intermetallic TaW₂Fe₉ [R3̄m] | r2SCAN meta-GGA | d_NN(Fe–Fe) 2.36 angstrom | nearest-neighbour Ta–Fe distance 2.75 angstrom | nearest-neighbour W–Fe distance 2.75 angstrom